DFT results

C vacancy near the SiO2/4H-SiC(1-100) interface, interface 2, 1.2 Å deep in SiC (4H polytype), site with Si coordination number 4 | TASK (remark: one site in one model; not converged with the cell's size; the same calculation in HSE06 missed its lab check) | trap energy ET − EV for the +2/0 transition, with EV of 4H-SiC: 1.32 eV
3-atom molybdenum nucleus on the surface of monolayer MoTe2, lowest-energy isomer identified, without surface reaction | r2SCAN+rVV10 (remark: this method missed its lab check; an atom lies within the surface; includes the cost of raising sunken adatoms to the surface; rests on an intact structure that is metastable against reacting with the surface; the flat form isn't level) | dissociation energy for loss of one atom as an isolated adatom: -0.35 eV
alpha-quartz SiO2 (space group P3221), (S_O–Zr_Si) defect complex, charge +1, spin 1/2, about C1 symmetry, nucleus: Si with 3 O at 1.60 Å and 1 S at 2.13 Å, 2.13 Å from the atom with the most spin | r2SCAN on HSE06 geometries | Voronoi atomic spin population ρ: 0.004 electrons
[Ce(C3H2O4)3(H2O)2]³⁻ anion in water, distorted square antiprismatic, doublet, ligand bound by 6 carboxyl O; ligand, in any protonation state: malonate | B3LYP-D4/C-PCM with no outer waters | O–H bond length of the H with the most positive partial charge: 0.970 angstrom | zero-point energy correction: 543.9 kJ/mol | coordination number of cerium: 8
alpha-Al2O3, (C_O–F_O) defect complex, charge 0, spin 1/2, about C1 symmetry, nucleus: Al with 4 O at 1.79 to 1.98 Å and 1 C at 1.93 Å, 1.93 Å from the atom with the most spin | PBEsol on HSE06 geometries | ²⁷Al quadrupolar coupling constant: -13.7 MHz | Voronoi atomic spin population ρ: 0.020 electrons
m-HfO2(-111) fluorinated to 18.3 F atoms/nm², one impact of a neutral 25 eV He atom, normal incidence, impact parameters 1.14 Å to F (1.0 Å above the surface) and 1.30 Å to Hf (0.5 Å below), slab at 0 K, depth measured from the topmost host atom, positive inward | r2SCAN molecular dynamics (remark: the total energy wasn't well conserved; one trajectory, not a mean) | Ek(slab) after 0.4 fs: 0.00 eV | Ek(slab) after 2.2 fs: 0.00 eV | Ek(slab) after 4.1 fs: 0.00 eV | Ek(slab) after 6.1 fs: 0.07 eV | Ek(slab) after 8.1 fs: 0.54 eV | Ek(slab) after 10.2 fs: 0.87 eV
substitutional Ir on the Nb site in amorphous NbN, sample mean, one value per site | PBEsol on r2SCAN geometries (remark: not checked against measurements; a learned potential made the glass; some hops end in hardly any well; some hops don't start from their lowest state; sites were chosen for an easy hop of the host's atom) | vacancy-mechanism activation energy referenced to Nb self-diffusion, ΔEm − Eb with Eb positive for attraction: 0.23 eV
AlN, (Li_Al–H_i) defect complex, charge +1, spin 1, about Cs symmetry, nucleus: Al with 4 N at 1.87 to 1.90 Å, 1.9 Å from the atom with the most spin, mean of 4 alike | DFT-HSE06 (remark: the ground state is unsure) | ²⁷Al quadrupolar coupling constant: 4.32 MHz | η_EFG: 0.67 | Voronoi atomic spin population ρ: -0.002 electrons | l = 0 projected spin population in the atom's PAW sphere: -0.003 electrons | Np↑ − Np↓ in the atom's PAW sphere: -0.005 electrons | d-projected spin magnetization within the atom's PAW sphere: 0.004 electrons